Calculated properties

- NaBaZr2O6 (P4/mmm): SevenNet-0 (machine-learned potential) (remark: without LO-TO splitting) highest Γ-point phonon frequency 686 1/cm
- rhombohedral Be5STe4 (R3m, no. 160), +2% (10-10) biaxial strain, out-of-plane dimension fixed: SevenNet-l3i5 (machine-learned potential) (remark: without LO-TO splitting) highest Γ-point phonon frequency 501 1/cm
- monoclinic Hg3ZnS3Te (Pm, no. 6): r2SCAN+rVV10 E_f -0.36 eV atom⁻¹
- Cd3ZnIn2 (P4/mmm): rMS-RPBEl electronic DOS in a window of about ±0.2 eV centered on the Fermi energy 0.368 states/eV per atom
- orthorhombic In4AlPAs4 (Imm2, no. 44), pressurized to 4.5 GPa: evGW@r2SCAN calculated band gap 1.41 eV
- tetragonal RbHI2 (I4/mcm, no. 140): r2SCAN minimum optical phonon frequency ω_min at the Γ point (imaginary modes negative) 23.15 1/cm, mean clamped-ion dielectric constant 3.178, long-wavelength index of refraction (isotropic average) 1.783, optical birefringence (extraordinary minus ordinary) -0.246
- rhombohedral BaSrF2 (R-3m, no. 166): r2SCAN minimum optical phonon frequency ω_min at the Γ point (imaginary modes negative) 75.07 1/cm
- tetragonal Ba2MgS2Cl2 (I4/mmm, no. 139): TASK calculated band gap 4.07 eV
- TaRu2Sb (P4/mmm): PBEsol elastic tensor component C13 191.2 GPa, elastic tensor component C33 353.6 GPa, elastic tensor component C44 46.35 GPa, direction-averaged Drude plasma frequency 5.169 eV, ħω_p,ab 4.066 eV, c-axis Drude plasma frequency 6.863 eV
- tetragonal BaCuTe2 (I-4m2, no. 119): r2SCAN atomic volume 30.5 Å³ per atom
- trigonal Pt3SSe2Te3 (P3m1, no. 156), +3% [1-100] uniaxial strain: rVV10 (remark: without LO-TO splitting) highest Γ-point phonon frequency 251 1/cm
- trigonal TiSi3C4 (P3m1, no. 156), pressurized to 7.5 GPa: mBEEF atomic volume 10.5 Å³ per atom
- trigonal Mo2Sn2PtS10 (P-3m1, no. 164): rev-vdW-DF2 net spin moment 0.00 Bohr magnetons per atom
- Mo2BC (Amm2): RPA@PBEsol (remark: doubtful: it includes the strain energy of another functional's geometry) E_f 0.07 eV atom⁻¹
- cubic ScIrCoGa (F-43m, no. 216): WC electronic DOS in a window of about ±0.2 eV centered on the Fermi energy 0.264 states/eV per atom, avg. Fermi velocity vF 3.184 10⁵ m/s
- trigonal InGaTe2 (P3m1, no. 156), (0001)-plane biaxial strain: +2.4%: LDA minimum optical phonon frequency ω_min at the Γ point (imaginary modes negative) 18.84 1/cm
- tetragonal NbWRu6Si4 (I4/mmm, no. 139), -1% [001] uniaxial strain: r2SCAN calculated band gap 0.00 eV
- cubic CuPd2In (Fm-3m, no. 225): HSE06 minimum optical phonon frequency ω_min at the Γ point (imaginary modes negative) 125.0 1/cm
- tetragonal WPtRh (P4/nmm, no. 129), lattice fixed to that of WPtCu: LDA electronic DOS in a window of about ±0.2 eV centered on the Fermi energy 1.187 states/eV per atom
- rhombohedral CsInCl2 (R-3m, no. 166): r2SCAN (remark: without LO-TO splitting) highest Γ-point phonon frequency 137 1/cm
- Cd3Hg3Se2Te4 (C222): SG4 G_VRH 13.42 GPa, Hill Young's modulus EH 36.54 GPa, max. Γ phonon freq. (computed cell) 173.5 1/cm, enthalpy of mixing ΔH_mix from the I-4m2 end members Hg3SeTe2 and Cd3SeTe2 4.142 meV atom⁻¹, Poisson's ratio (Voigt–Reuss–Hill average) 0.361, isotropic aggregate VP 2.999 km s⁻¹
- NbRuMo2 (P4/mmm): HSE06 electronic DOS in a window of about ±0.2 eV centered on the Fermi energy 0.825 states/eV per atom, avg. Fermi velocity vF 4.578 10⁵ m/s, G_VRH 99.47 GPa, Hill Young's modulus EH 265.9 GPa, elastic tensor component C11 390.9 GPa, elastic tensor component C12 224.1 GPa
- AlB3PAs3 (Pm): HSE06 calculated band gap 0.42 eV
- zircon (ZrSiO4), (110)-plane biaxial strain: +3%: r2SCAN+D3(BJ) low-frequency dielectric constant 13.7 [expt.: unstrained ZrSiO4 (zircon, I41/amd): static permittivity 12 (ceramic, approximate value)]